Hf2TaS4Se2 in Cm
functional: rev-vdW-DF2
V/N: 21.8 Å³/atom